At the r2SCAN+rVV10 level, a Cl atom (in AlCl2; bonded to Al, and to Hf of the surface; accepting an H bond from O) of reacted AlCl3 (split into AlCl2 (on Hf and O) and Cl (on Hf)) on hydroxylated monoclinic HfO2(001), with 7.6 bridging OH per nm² (coverage 0.95 per nm²) (remark: other products may be lower) shows a Cl–Al bond length of 2.30 Å, a bond length between adsorbate Cl and surface Hf of 2.68 Å, a H···A hydrogen-bond length (accepted from O) of 2.45 Å and a height above the topmost non-hydrogen atom of the adsorbate-free surface of 1.3 Å.
At the HSE06 level, a substitutional gallium impurity at the magnesium site neighboring an interstitial hydrogen atom in rock salt magnesia (most favourable atomic arrangement for each defect charge) (remark: the pair may not be bound; not checked against measurements) shows a (+2/0) thermodynamic transition level above the valence band edge of 4.12 eV, a pressure coefficient of the (+2/0) transition level relative to the valence band maximum of 19 meV/GPa and a rate of change with pressure of EC − ET for the (+2/0) level of 45 meV/GPa.
According to HSE06, a substitutional tin impurity at the gallium site neighboring a gallium-site vacancy in IGZO (No. 10) (ordered-cation model, N↑ − N↓ equivalent to 1 μB at q = -1 and 0 μB at q = -2) (remark: one charge is never the lowest (negative U); such energies were too low in their lab check) has a vertical emission energy for radiative capture of an electron by the defect in charge state -1 of 0.53 eV, an optical ionization energy (vertical) for electron detrapping from charge -2 of 2.46 eV, an Eem^vert (h⁺ capture, initial q = -2) of 0.56 eV and a vertical photoionisation energy for hole release from charge state -1 of 2.48 eV.
According to detailed balance with unit sticking on r2SCAN+rVV10//rev-vdW-DF2, cyclo[CH2CH2CH2CH2CHCH] adsorbed on Al/Ru-terminated RuAl(110) (remark: the same calculation in rev-vdW-DF2 missed its lab check on binding energies; the slab's lower magnetic state isn't used) has a common logarithm of the desorption rate coefficient k_des in s⁻¹ at 200 °C of 2.2, a common logarithm of the desorption rate coefficient k_des in s⁻¹ at 300 °C of 4.8 and a common logarithm of the desorption rate coefficient k_des in s⁻¹ at 400 °C of 6.5.